DFT results

crystal, space group, case, functional, remark, "nearest-neighbour Si–Y distance, charge state -2 [Å]", "Δr(Si) from the lattice site, q = -2 [Å]", "nearest-neighbour Si–Y distance, charge state -3 [Å]", "Δr(Si) from the lattice site, q = -3 [Å]"
rhombohedral YOF, R-3m, Si on O's site, HSE06 hybrid DFT, this charge state isn't settled, 2.53, 0.65, 2.54, 0.67